formula	case	method	Si 3p share of the extra electron's orbital in the fragmented anion [%]	Cl 3p share of the extra electron's orbital in the fragmented anion [%]	root-mean-square radius of the extra electron's orbital in the fragmented anion [Å]
gaseous SiCl2(PMe3)	name: dichloro(trimethylphosphine)silicon	ωB97M-V//ωB97X-D3(BJ)	84	13	2.0